Within DFT-r2SCAN, NiKF2Cl2 [P4/mmm, #123] (at the lattice parameters of KTiF2Cl2) is found to have a lowest Γ-point phonon frequency excluding acoustic modes (imaginary reported as negative) of 75.83 cm-1.
AlMg2AuTe4 [I-42m, #121] (pressurized to 1.5 GPa) was studied in DFT-PBEsol, where its lowest Γ-point phonon frequency excluding acoustic modes (imaginary reported as negative) equals 21.59 cm-1.
Within DFT-r2SCAN, Fe3MoSi2 [P4/mmm, #123] (+1.6% strain applied along the [001] axis) is found to have a lowest Γ-point phonon frequency excluding acoustic modes (imaginary reported as negative) of 144.9 cm-1.
Within EAM (force field), AuNi2Pt3 [P4/mmm, #123] (pressurized to 10 GPa) is found to have a lowest Γ-point phonon frequency excluding acoustic modes (imaginary reported as negative) of 61.82 cm-1.
Within DFT-r2SCAN, Co4GaAlSn2 [Pmmm] is found to have a lowest Γ-point phonon frequency excluding acoustic modes (imaginary reported as negative) of 84.87 cm-1.
Within rVV10, gamma-indium(II) selenide (+3% shear, axes [1-100] and [0001]) is found to have a lowest Γ-point phonon frequency excluding acoustic modes (imaginary reported as negative) of 36.50 cm-1.
CuRhZrMg [F-43m, #216] was studied in DFT (LDA), where its lowest Γ-point phonon frequency excluding acoustic modes (imaginary reported as negative) equals 114.4 cm-1.
Within HISS+SOC, CsSiS3 [P-1, #2] (at the lattice parameters of CsSiSe3) is found to have a lowest Γ-point phonon frequency excluding acoustic modes (imaginary reported as negative) of 26.48 cm-1.
Within DFT-r2SCAN, CuScS2 [I-42d] is found to have a lowest Γ-point phonon frequency excluding acoustic modes (imaginary reported as negative) of 65.35 cm-1, a one-third of the trace of the high-frequency dielectric tensor of 7.554 and a zero-frequency electronic refractive index (directional average) of 2.748.
Within vdW-DF2, ZnWTi2 [Fm-3m, #225] is found to have a lowest Γ-point phonon frequency excluding acoustic modes (imaginary reported as negative) of 145.6 cm-1.
Within PET-OMAD-S (machine-learned potential), D022 Ni3V ((001)-plane biaxial strain: -1.5%) is found to have a lowest Γ-point phonon frequency excluding acoustic modes (imaginary reported as negative) of 211.1 cm-1.
B2NP [P-4m2, #115] was studied in GFN1-xTB (tight binding), where its lowest Γ-point phonon frequency excluding acoustic modes (imaginary reported as negative) equals 387.7 cm-1.
Within PET-OMAD-S (machine-learned potential), AuKRbAs [Ama2, #40] is found to have a lowest Γ-point phonon frequency excluding acoustic modes (imaginary reported as negative) of 45.02 cm-1.
Within MACE-MPA-0 (machine-learned potential), SnRuCoMn [Pmmm, #47] is found to have a lowest Γ-point phonon frequency excluding acoustic modes (imaginary reported as negative) of 115.3 cm-1.
GaNiTi [P-62m, #189] ((10-10)-plane biaxial strain: -0.5%) was studied in MACE-MPA-0 (machine-learned potential), where its lowest Γ-point phonon frequency excluding acoustic modes (imaginary reported as negative) equals 116.2 cm-1.
Within DFT-r2SCAN, aluminium nitride (AlN) [P4_2/mnm, #136] is found to have a lowest Γ-point phonon frequency excluding acoustic modes (imaginary reported as negative) of 129.8 cm-1, an average lattice thermal conductivity at room temperature of 248.4 W/m-K, a phonon thermal conductivity perpendicular to the c-axis at room temperature of 214.9 W/m-K, a c-axis lattice thermal conductivity at room temperature of 315.6 W/m-K and an isotopically pure lattice thermal conductivity κ_pure at room temperature, averaged over x, y and z of 248.7 W/m-K. Experiment gives AlN (P63mc) a thermal conductivity of 285 W/(m K) (300 K). Experiment gives AlN (hexagonal, P63mc) a thermal conductivity of 285 W/(m K). Experiment gives AlN (wurtzite, P63mc) a thermal conductivity of 260 W/(m K).